DFT results

Q: What does r2SCAN+rVV10 give for Ag₂BaSiTe₄ (I222)?
A: The average volume of silver atoms by Bader partitioning is 23.8 Å3, the average volume of barium atoms by Bader partitioning is 28.6 Å3, the average volume of silicon atoms by Bader partitioning is 15.5 Å3 and the average volume of tellurium atoms by Bader partitioning is 40.0 Å3.

Q: What does DFT-r2SCAN give for V₃SiN (Cmcm)?
A: The average volume of vanadium atoms by Bader partitioning is 9.8 Å3, the average volume of silicon atoms by Bader partitioning is 17.2 Å3 and the average volume of nitrogen atoms by Bader partitioning is 9.5 Å3.

Q: What does r2SCAN+rVV10 give for NpK₃Se₄ (P2/c)?
A: The average volume of potassium atoms by Bader partitioning is 22.1 Å3, the average volume of neptunium atoms by Bader partitioning is 20.0 Å3 and the average volume of selenium atoms by Bader partitioning is 41.2 Å3.

Q: What does DFT-r2SCAN give for LaCo6Si6 (P6/mmm)?
A: The average volume of lanthanum atoms by Bader partitioning is 16.9 Å3, the average volume of cobalt atoms by Bader partitioning is 11.5 Å3 and the average volume of silicon atoms by Bader partitioning is 12.9 Å3.

Task: estimate the r2SCAN+rVV10 result for Bi₃Ba₂ (Pnna).
Answer: average volume of barium atoms by Bader partitioning 30.0 Å3 and average volume of bismuth atoms by Bader partitioning 45.3 Å3

Task: estimate the DFT-r2SCAN result for ThLiNaS₃ (P2₁/m).
Answer: average volume of sodium atoms by Bader partitioning 9.4 Å3, average volume of lithium atoms by Bader partitioning 4.1 Å3, average volume of thorium atoms by Bader partitioning 20.9 Å3 and average volume of sulfur atoms by Bader partitioning 34.6 Å3

Q: What does r2SCAN+rVV10 give for PaAgTl₂S₄ (P2/m)?
A: The average volume of thallium atoms by Bader partitioning is 28.3 Å3, the average volume of silver atoms by Bader partitioning is 18.6 Å3, the average volume of protactinium atoms by Bader partitioning is 18.9 Å3 and the average volume of sulfur atoms by Bader partitioning is 25.7 Å3.

Q: What does DFT-r2SCAN give for CuGdGe (P6₃/mmc)?
A: The average volume of gadolinium atoms by Bader partitioning is 17.8 Å3, the average volume of copper atoms by Bader partitioning is 16.8 Å3 and the average volume of germanium atoms by Bader partitioning is 24.2 Å3.

Task: estimate the DFT-r2SCAN result for LaNiCu2Al4 (R-3m).
Answer: average volume of lanthanum atoms by Bader partitioning 25.1 Å3, average volume of nickel atoms by Bader partitioning 19.5 Å3, average volume of copper atoms by Bader partitioning 21.3 Å3 and average volume of aluminum atoms by Bader partitioning 11.7 Å3

Q: What does DFT-r2SCAN give for Al₈ZrHf₃ (P3m1)?
A: The average volume of hafnium atoms by Bader partitioning is 17.7 Å3, the average volume of zirconium atoms by Bader partitioning is 16.9 Å3 and the average volume of aluminum atoms by Bader partitioning is 17.1 Å3.

Task: estimate the DFT-r2SCAN result for Ga₂Co₂CaB (P4/mmm).
Answer: average volume of calcium atoms by Bader partitioning 12.9 Å3, average volume of cobalt atoms by Bader partitioning 12.9 Å3, average volume of gallium atoms by Bader partitioning 17.9 Å3 and average volume of boron atoms by Bader partitioning 10.1 Å3

Q: What does DFT-r2SCAN give for Y2ScCu3 (P4/mmm)?
A: The average volume of yttrium atoms by Bader partitioning is 16.6 Å3, the average volume of scandium atoms by Bader partitioning is 11.9 Å3 and the average volume of copper atoms by Bader partitioning is 23.8 Å3.

Q: What does DFT-r2SCAN give for Ga₂In₃Y₂ (Cmmm)?
A: The average volume of yttrium atoms by Bader partitioning is 17.4 Å3, the average volume of indium atoms by Bader partitioning is 28.4 Å3 and the average volume of gallium atoms by Bader partitioning is 23.4 Å3.

Q: What does DFT-r2SCAN give for Ba2ScTiS6 (R-3m)?
A: The average volume of barium atoms by Bader partitioning is 27.0 Å3, the average volume of scandium atoms by Bader partitioning is 9.5 Å3, the average volume of titanium atoms by Bader partitioning is 8.6 Å3 and the average volume of sulfur atoms by Bader partitioning is 27.9 Å3.

Task: estimate the DFT-r2SCAN result for Y₂O₅C (Ama2).
Answer: average volume of yttrium atoms by Bader partitioning 12.4 Å3, average volume of carbon atoms by Bader partitioning 3.3 Å3 and average volume of oxygen atoms by Bader partitioning 13.8 Å3

Task: estimate the r2SCAN+U result for AlFeKF₆ (C2/c).
Answer: average volume of potassium atoms by Bader partitioning 20.4 Å3, average volume of iron atoms by Bader partitioning 10.3 Å3, average volume of aluminum atoms by Bader partitioning 3.0 Å3 and average volume of fluorine atoms by Bader partitioning 15.6 Å3